Computed values

We ran ωB97M-V/SMD//B3LYP-D4 on the oxidation by aqueous H$_2$O$_2$ of the Si–Si bond in silicon modeled as a SiF$_3$–SiH$_3$ cluster (1 M etchant, +3 explicit H2O, multi-step oxidation) (remark: this method missed its lab check; in ωB97M-V/SMD it lies below a neighboring minimum, so is no barrier from that side) and found that its Gibbs energy ΔG of transition state 2 (transfer of hydrogen) relative to the infinitely separated reactants at 25 °C is 30.1 kJ/mol.
We ran PBE0-D3(BJ)/SMD//B3LYP-D4 on the Ga-O bond-breaking step in the aqueous HCl etching of In, Ga, Zn or Sn oxide (e.g. IGZO or ITO, modeled by the Ga(OH)$_2$(H$_2$O)-OIn(OH)$_2$(H$_2$O) cluster) (via initial addition of the incoming ligand to the metal, 1 M etchant as a preformed complex, 3 added explicit waters) (remark: this method missed its lab check; in ωB97M-V/SMD it lies below a neighboring minimum, so is no barrier from that side; includes the metal's uptake of water; the metal may hold too few waters; forms with a further bridge, which can be much lower, were left out) and found that its Gibbs free energy change ΔG on going from the separated reactants to the second TS (Ga–O scission) at 25 °C is -48.7 kJ/mol.
We ran ωB97M-V/C-PCM//B3LYP-D4 on the cleavage of the Si–O bond by H$_3$PO$_4$ in water for the Si(OH)F$_2$-OSiH$_3$ cluster model of SiO$_2$ (associative pathway, 3 additional explicit waters, etchant concentration 1 mol/L) (remark: this method missed its lab check; in ωB97M-V/SMD it lies below a neighboring minimum, so is no barrier from that side) and found that its Gibbs energy ΔG of transition state 2 (transfer of hydrogen) relative to the infinitely separated reactants at 25 °C is 48.1 kJ/mol.
When OH⁻ attack on the germanium model cluster GeH(GeH$_3$)F-H in water with cleavage of the Ge–H bond (associative pathway, 3 additional explicit waters, etchant concentration 1 mol/L) is calculated with ωB97M-V/C-PCM//B3LYP-D4 (remark: this method missed its lab check; no saddle was found, so a constrained structure stands in for it), the Gibbs free energy change ΔG on going from the separated reactants to the second TS (Ge–H scission) at 25 °C is 87.3 kJ/mol.
When the splitting of the Si–H bond of the silicon-mimicking cluster Si(SiH$_3$)$_3$-H by a water molecule with HF assisting in aqueous media (associative pathway, 3 additional explicit waters, etchant concentration 1 mol/L) is calculated with LC-ωPBE-D3(BJ)/SMD//B3LYP-D4 (remark: this method missed its lab check; in ωB97M-V/SMD it lies below a neighboring minimum, so is no barrier from that side), the ΔG(separated reactants → TS2) for Si–H bond cleavage with transfer of H at 25 °C is 126.8 kJ/mol.
When the Si(SiH$_3$)(SnH$_3$)(OH)-SiH$_3$ + HF reaction in water (Si-Si cleavage, SiGeSn cluster model) (associative pathway, 3 additional explicit waters, etchant concentration 1 mol/L) is calculated with ωB97M-V/C-PCM//B3LYP-D4 (remark: this method missed its lab check; a structure keeps a stray imaginary mode), the TS2 free energy relative to the sum of the isolated reactants (Si-Si breaking, transfer of 2 H, T = 25 °C) is 109.0 kJ/mol.
When the aqueous cleavage of the Si-N bond of Si(NHSiH3)2F-NHSiH3 (a cluster model of silicon nitride) by water (helped by ethylenediamine) (3 further explicit waters, etchant at 1 mol/L, associative path) is calculated with r²SCAN-D4/SMD//B3LYP-D4 (remark: this method missed its lab check; in ωB97M-V/SMD it lies below a neighboring minimum, so is no barrier from that side), the Gibbs energy ΔG of transition state 2 (transfer of hydrogen) relative to the infinitely separated reactants at 25 °C is 14.9 kJ/mol.
When the cleavage of the Si–O bond by H$_2$SO$_4$ in water for the Si(OSiH$_3$)$_2$(OH)-OSiH$_3$ cluster model of SiO$_2$ (3 additional explicit water molecules, 1 M preassociated etchant, associative pathway) is calculated with ωB97M-V/C-PCM//B3LYP-D4 (remark: this method missed its lab check; in ωB97M-V/SMD it lies below a neighboring minimum, so is no barrier from that side), the Gibbs free energy change ΔG on going from the separated reactants to the second TS (Si–O scission) at 25 °C is 65.6 kJ/mol.
We ran ωB97M-V/C-PCM//B3LYP-D4 on Si(OSiH$_3$)$_3$-OH + NH$_4$⁺/F⁻ (aqueous Si–O cleavage, SiO$_2$ cluster model) (3 additional explicit water molecules, 1 M preassociated etchant, associative pathway) (remark: this method missed its lab check; in ωB97M-V/SMD it lies below a neighboring minimum, so is no barrier from that side; a structure keeps a stray imaginary mode) and found that its Gibbs energy ΔG of transition state 2 (transfer of hydrogen) relative to the infinitely separated reactants at 25 °C is 44.5 kJ/mol.
We ran r²SCAN-D4/SMD//B3LYP-D4 on the aqueous GeH$_3$-H + OH⁻ reaction (Ge-H bond broken) (associative pathway, 3 additional explicit waters, etchant concentration 1 mol/L) (remark: this method missed its lab check; no saddle was found, so a constrained structure stands in for it) and found that its Gibbs free energy change ΔG on going from the separated reactants to the second TS (Ge–H scission) at 25 °C is 116.5 kJ/mol.
We ran ωB97M-V/SMD//B3LYP-D4 on the Si-N bond-breaking reaction in wet etching of silicon nitride by aqueous F⁻ (cluster model Si(OH)$_3$-NH$_2$) (no further explicit waters, etchant at 1 mol/L, associative path) (remark: this method missed its lab check; in ωB97M-V/SMD it lies below a neighboring minimum, so is no barrier from that side; with so few waters the separated reactants lie too high, so the etchant seems too reactive) and found that its Gibbs free energy change ΔG on going from the separated reactants to the second TS (Si–N scission) at 25 °C is -23.5 kJ/mol.
We ran ωB97M-V/C-PCM//B3LYP-D4 on the oxidation of the SiGe model compound Ge(SiH$_3$)F$_2$–H at the Ge–H bond with HO$_2$⁻ in aqueous solution (1 M etchant, +3 explicit H2O, multi-step oxidation) (remark: this method missed its lab check; probably too high, as this functional overestimates saddles with a long O-O bond) and found that its Gibbs free energy of TS2 (H–O bond formation, Ge–H and O–O bond cleavage) relative to the separated reactants at 25 °C is 74.9 kJ/mol.
We ran r²SCAN-D4/SMD//B3LYP-D4 on the aqueous cleavage of the Ge-F bond of Ge(OH)3-F by H2O2 (keeping its O-O bond) (associative pathway, 3 additional explicit waters, etchant concentration 1 mol/L) (remark: this method missed its lab check; in ωB97M-V/SMD it lies below a neighboring minimum, so is no barrier from that side) and found that its Gibbs energy ΔG of transition state 2 (transfer of hydrogen) relative to the infinitely separated reactants at 25 °C is 9.6 kJ/mol.
We ran ωB97M-V/C-PCM//B3LYP-D4 on aqueous-phase Si–N bond cleavage by H2O in the silicon nitride model cluster Si(NH$_2$)$_2$F-NHSiH$_3$ (pure water, 6 explicit water molecules added, via the associative pathway) (remark: this method missed its lab check; in ωB97M-V/SMD it lies below a neighboring minimum, so is no barrier from that side) and found that its Gibbs energy ΔG of transition state 2 (transfer of hydrogen) relative to the infinitely separated reactants at 25 °C is 61.6 kJ/mol, its Gibbs free energy of TS3 (2 H transfers) relative to the separated reactants at 25 °C is 59.5 kJ/mol and its Gibbs free energy of TS5 (H transfer) relative to the separated reactants at 25 °C is 18.7 kJ/mol.
We ran ωB97M-V/C-PCM//B3LYP-D4 on the aqueous cleavage of the Si-O bond of Si(OH)2-O in the ring Si(OH)2O(SiH2O)4 (a cluster model of SiO2) by water (3 further explicit waters, in pure water, associative path) (remark: this method missed its lab check; in ωB97M-V/SMD it lies below a neighboring minimum, so is no barrier from that side) and found that its ΔG(separated reactants → TS2) at 25 °C with 2 H transfers in TS2 is 87.8 kJ/mol, its G$_{rel}$ of the 3rd TS (H transfer, T = 25 °C, zero at separated reactants) is 79.2 kJ/mol and its Gibbs free energy of the fourth transition state (Si-O bond cleavage) relative to the separated reactants at 25 °C is 70.9 kJ/mol.
When the aqueous cleavage of the Si-N bond of Si(OSiH3)(NH2)2-NHSiH3 (a cluster model of silicon oxynitride) by HF with H3O⁺ (3 further explicit waters, etchant at 1 mol/L, its parts already together, associative path) is calculated with PBE0-D3(BJ)/SMD//B3LYP-D4 (remark: this method missed its lab check; in ωB97M-V/SMD it lies below a neighboring minimum, so is no barrier from that side), the ΔG(separated reactants → TS2) at 25 °C with 2 H transfers in TS2 is -56.6 kJ/mol and the ΔG‡ of TS4 (H transfer) measured from the separated reactants at 25 °C is -74.5 kJ/mol.
We ran PBE0-D3(BJ)/SMD//B3LYP-D4 on Si–Si bond scission in SiH$_3$-SiH$_3$ (Si cluster model) by aqueous HF$_2$⁻ (associative pathway, 3 additional explicit waters, etchant concentration 1 mol/L) (remark: this method missed its lab check; no saddle was found, so a constrained structure stands in for it; in ωB97M-V/SMD it lies below a neighboring minimum, so is no barrier from that side) and found that its free energy of the Si–Si cleavage transition state TS2 at 25 °C relative to the reactants at infinite separation is 98.3 kJ/mol.
When the aqueous cleavage of the Si-N bond of Si(OH)3-NH2 (a cluster model of silicon nitride) by water (helped by NH3) (3 further explicit waters, etchant at 1 mol/L, associative path) is calculated with PBE0-D3(BJ)/SMD//B3LYP-D4 (remark: this method missed its lab check; in ωB97M-V/SMD it lies below a neighboring minimum, so is no barrier from that side), the Gibbs energy ΔG of transition state 2 (transfer of hydrogen) relative to the infinitely separated reactants at 25 °C is 7.4 kJ/mol.
We ran PBE0-D3(BJ)/SMD//B3LYP-D4 on the cleavage of the Ge–Ge bond in GeH(GeH$_3$)F-GeH$_3$ (Ge cluster model) by F⁻ in aqueous solution (associative pathway, 3 additional explicit waters, etchant concentration 1 mol/L) (remark: this method missed its lab check; in ωB97M-V/SMD it lies below a neighboring minimum, so is no barrier from that side) and found that its Gibbs energy of the second transition state relative to the separated reactants (Ge-O forms and Ge-Ge breaks, 25 °C) is 127.1 kJ/mol.
When acid attack by aqueous H$_3$O⁺ on the silicon nitride model cluster Si(NH$_2$)(OH)$_2$-NH$_2$ with hydrolysis of its Si–N bond (associative pathway, 3 additional explicit waters, etchant concentration 1 mol/L) is calculated with r²SCAN-D4/SMD//B3LYP-D4 (remark: this method missed its lab check; in ωB97M-V/SMD it lies below a neighboring minimum, so is no barrier from that side), the Gibbs energy ΔG of transition state 2 (transfer of hydrogen) relative to the infinitely separated reactants at 25 °C is -20.4 kJ/mol and the Gibbs free energy of TS3 (2 H transfers) relative to the separated reactants at 25 °C is -21.2 kJ/mol.
When the aqueous cleavage of the Si-O bond of SiH2(SiH3)-OH (a cluster model of silicon) by HF with H3O⁺ (3 additional explicit water molecules, 1 M preassociated etchant, associative pathway) is calculated with ωB97M-V/C-PCM//B3LYP-D4 (remark: this method missed its lab check; no saddle was found, so a constrained structure stands in for it), the Gibbs free energy change ΔG on going from the separated reactants to the second TS (Si–O scission) at 25 °C is 16.8 kJ/mol.
When the breaking in water of the molybdenum–oxygen bond of MoO$_2$(OH)-OMoO$_2$OH, a cluster mimicking MoO$_3$, by NH$_2$OH binding through its own oxygen (pathway with the entering group first bound to the metal, at 1 M etchant with 3 more explicit waters) is calculated with r²SCAN-D4/SMD//B3LYP-D4 (remark: this method missed its lab check; in ωB97M-V/SMD it lies below a neighboring minimum, so is no barrier from that side; includes the metal's uptake of water; the metal may hold too few waters; forms with a further bridge, which can be much lower, were left out), the relative Gibbs energy of TS2 (Mo-O cleavage and H transfer, 25 °C, separated reactants = 0) is -4.0 kJ/mol.
When Si nitride Si-N bond cleavage by H$_2$F$_3$⁻ (Si(NHSiH$_3$)$_2$(OH)-NHSiH$_3$ cluster, aqueous phase) (associative pathway, 3 additional explicit waters, etchant concentration 1 mol/L) is calculated with ωB97M-V/C-PCM//B3LYP-D4 (remark: this method missed its lab check; in ωB97M-V/SMD it lies below a neighboring minimum, so is no barrier from that side), the Gibbs free energy change ΔG on going from the separated reactants to the second TS (Si–N scission) at 25 °C is 14.5 kJ/mol.
When the aqueous cleavage of the Si-N bond of Si(NH2)3-NHSiH3 (a cluster model of silicon nitride) by NH2OH (by its O) (associative pathway, 3 additional explicit waters, etchant concentration 1 mol/L) is calculated with ωB97M-V/SMD//B3LYP-D4 (remark: this method missed its lab check; in ωB97M-V/SMD it lies below a neighboring minimum, so is no barrier from that side), the Gibbs energy ΔG of transition state 2 (transfer of hydrogen) relative to the infinitely separated reactants at 25 °C is 49.7 kJ/mol.